A rhenium dopant on a silicon site in 4H-silicon carbide [P63mc, No. 186] (4H polytype, charge +1, spin 1, on the quasi-cubic site of Si, about C3v symmetry, nucleus: C with 3 Si at 1.89 to 1.91 Å and 1 Re at 1.97 Å, 1.97 Å from the atom with the most spin, mean of 3 alike) was studied in DD-PBE0 on HSE06 geometries, where its isotropic HFCC for ¹³C equals -11.7 MHz, its b(¹³C) (where A∥ = a + 2b) equals -0.95 MHz and its ∫(ρ↑ − ρ↓) dV over the atom's Voronoi cell equals 0.050 electrons.